DFT results

Q: What does r2SCAN on r2SCAN+rVV10 geometries give for a slab model of the orthorhombic Pca21 HfO₂ (001) surface (free-standing, 8 cation layers) (polar axis c, in-plane lattice relaxed, with areas as cut, bare, faces named by its polarization as cut) (remark: not checked against measurements; the film left that phase as it relaxed, and what it became depends on the search)?
A: The excess energy per surface area (mean of both faces, relative to the crystal) is 1.342 J/m², the energy relative to the bulk monoclinic (P21/c) phase is 336.0 meV per cation and the vacuum level at the polarization's positive face minus that at its negative face is 0.00 eV.

Task: estimate the r2SCAN+rVV10 result for a T-phase (P42/nmc) Hf₀.₅Zr₀.₅O₂ (100) film with 8 layers of metal ions and vacuum on both sides (indexed on a 3.6 × 3.6 × 5.2 Å cell, Hf and Zr in alternate planes, at +1.5% biaxial strain, bare) (remark: not checked against measurements; the film left that phase as it relaxed, and what it became depends on the search).
Answer: excess energy per surface area (mean of both faces, relative to the equally strained crystal) 1.599 J/m², energy relative to the bulk monoclinic (P21/c) phase without strain 584.3 meV per cation and magnitude of the difference between its faces' vacuum levels 0.00 eV